Computed values

optB88-vdW gives a neutral vacancy on the selenium sublattice (next to 1 Hg and 3 Zn) in HgZnSe2 [Pmn2_1, #31] (supercell size: 32 atoms, reference: pure elements) (remark: doubtful: it includes the strain energy of another functional's geometry) a ΔEf of 1.57 eV. PBEsol predicts that the (100) facet of CoPtCu [I4mm, #107] (4.0 Å slab) has a work function φ of 4.91 eV. revM06 gives O substituting for N in KCN [Pmmn] (1 in 8) a calculated largest Eg near the Fermi energy of 4.863 eV, a calculated ε(lowest unoccupied) − ε(highest occupied) of 3.567 eV, a total magnetization of the cell of 1 μB and a largest local magnetic moment (spin contribution) of 0.310 μB. r²SCAN predicts that a neutral vacancy on the tellurium sublattice (next to 3 Cd and 1 Mg) in MgCd3ZnTe5 [Cm, #8] (supercell size: 30 atoms, reference: pure elements) (remark: doubtful) has a ΔEf of 3.01 eV. PBEsol predicts that substitutional nitrogen on the oxygen site (4-fold site) in NaBiZr2O6 [R3, #146] (substituted fraction x = 1/18) has a total magnetization of the cell of 1 μB and a largest local magnetic moment (spin contribution) of 0.658 μB. PBEsol predicts that a (110)-oriented film of LaPt (about 13 Å thick, with scandium in place of the outermost lanthanum) has an average nearest-neighbor distance ⟨dNN⟩ of 2.765 angstrom, a thickness between the outermost atoms of 10.33 angstrom and a dNN between a substituted site and the rest of the film of 2.603 angstrom. PET-OMat-S (machine-learned potential) predicts that a neutral vacancy on the gallium sublattice in SrRh2Ga2 [I4/mmm, #139] (supercell size: 25 atoms, reference: pure elements) has a ΔEf of 2.71 eV. WC predicts that a (10-10)-oriented film of Ca2Cu3 (slab thickness of about 11 Å) (remark: doubtful) has a mean density of states in a window of roughly ±0.2 eV centred on EF of 0.557 states/eV per atom. HSE06 predicts that Ti3AuC [Pm-3m] has a mean density of states in a window of roughly ±0.4 eV centred on EF of 0.311 states/eV per atom. r²SCAN predicts that the (11-20) facet of RbK5As2 [P3m1, #156] (11.5 Å slab) has an electron affinity of 2.08 eV. SevenNet-l3i5 (machine-learned potential) predicts that Mg4MnPd5 [P4/mmm, #123] (remark: not the ground state) has an arithmetic mean of the Voigt and Reuss shear moduli of 28.23 GPa, a Young's modulus E in the Hill approximation of 78.52 GPa, a single-crystal elastic constant C11 of 148.4 GPa, a single-crystal elastic constant C12 of 97.85 GPa, a single-crystal elastic constant C13 of 112.0 GPa and a single-crystal elastic constant C33 of 138.9 GPa. BLYP predicts that the neutral hydrogen interstitial in CaPt4Ag [F-43m, #216] (24-atom host supercell) has a mean density of states in a window of roughly ±0.4 eV centred on EF of 0.530 states/eV per atom. GAM predicts that the (110) facet of CaLaYAg [P4mm, #99] (12.8 Å slab) (remark: doubtful: it includes the strain energy of another functional's geometry) has a surface energy γ of 0.82 J/m². r²SCAN gives CdIn2SnAsP3 [Cm, #8] a Debye temperature from elastic constants of 282.4 K. HSE06 gives the (110) facet of NiCuZnAl [P4mm, #99] (6.1 Å slab) a work function φ of 4.69 eV. r²SCAN predicts that the (10-10) facet of AlGeO3 [P-31m, #162] (12.6 Å slab) has an electron affinity of 3.10 eV. PBEsol predicts that the (110) facet of Fe2CoPt2Ni [P4mm, #99] (7.5 Å slab) has a mean density of states in a window of roughly ±0.2 eV centred on EF of 1.075 states/eV per atom and a largest local magnetic moment (spin contribution) of 3.113 μB. rVV10 predicts that a 2D sheet of ZrTeS4 [C2/m, #12] (3 layers thick) has an ionization potential of 6.13 eV. HSE06 gives substitutional scandium on the platinum site in PtN2 [Pa-3, #205] (substituted fraction x = 1/8) a calculated largest Eg near the Fermi energy of 1.264 eV and a calculated ε(lowest unoccupied) − ε(highest occupied) of 0.000 eV. r²SCAN predicts that GaB4As5 [Imm2, #44] has a unit cell dimension a of 3.489 angstrom, a lattice parameter b of 17.58 angstrom, a c-axis length of 4.974 angstrom, a mass density of 5.307 g/cm^3, an average nearest-neighbor distance ⟨dNN⟩ of 2.111 angstrom and a shortest interatomic distance of 2.073 angstrom. BEEF-vdW gives substitutional sodium on the scandium site in ScTe [P6_3/mmc, #194] (substituted fraction x = 1/16) a mean density of states in a window of roughly ±0.4 eV centred on EF of 0.667 states/eV per atom. WC gives RbK3C4O4 [Amm2, #38] (remark: doubtful: it includes the strain energy of another functional's geometry) a ΔH_mix relative to KCO (I4/mmm) and RbCO (I4/mmm) of 5.041 meV/atom. HSE06 gives substitutional zinc on the platinum site in LaPtAl [Pnma, #62] (substituted fraction x = 1/8) (remark: doubtful: it includes the strain energy of another functional's geometry) a ΔE_sub of 2.57 eV. r²SCAN predicts that Sn substituting for Al in Mg2Al2Se5 [P-3m1] (1 in 8) (remark: doubtful: the moment doesn't fit the electron count, so bands are partly filled on this k-mesh) has a total magnetization of the cell of 0.555 μB and a largest local magnetic moment (spin contribution) of 0.121 μB.